formula, space group, system, functional, result
nickel germanide Ni₇Ge₄, Imm2, "(100) facet, Ni₇Ge₄ termination above Ni₇Ge₄", r²SCAN, direction-averaged surface stress (tensile positive) 3.4 N/m
C₂H₇N₄NaO₂, Pnma, "(011) facet, H termination above H₃N, from the bulk band edges", r²SCAN+rVV10, VBM depth below vacuum 6.40 eV
Mg-Au-Ga compound MgAuGa, P6̄2m, "neutral gold-site vacancy (V_{Au}), under Au-rich growth conditions, 1a site at x = 0, y = 0, z = 0", r²SCAN, ΔE_f 1.48 eV
Ce-Pt-In compound CePt₄In, F4̄3m, "(111) facet, half a layer of Ce termination above 3 Pt", r²SCAN, work function φ 2.70 eV